Calculated properties

Task: estimate the DFT (PBEsol) result for CoAgAl (space group I4mm).
Answer: N(E) within ~0.2 eV of E_F 0.495 states/eV per atom, mean magnitude of the group velocity on the Fermi surface 4.219 10⁵ m/s, G_H 64.39 GPa, Young's modulus (Voigt–Reuss–Hill average) 168.8 GPa, elastic constant C11 224.1 GPa and elastic constant C12 107.5 GPa

Task: estimate the DFT (r2SCAN) result for a slab cut parallel to the (110) plane of Fe₄CoAl (about 8 Å thick, with Sn for the outermost Al).
Answer: N(E) within ~0.2 eV of E_F 0.508 states/eV per atom, spin polarization P close to the Fermi level -42.72 % and largest on-site spin moment 2.982 μB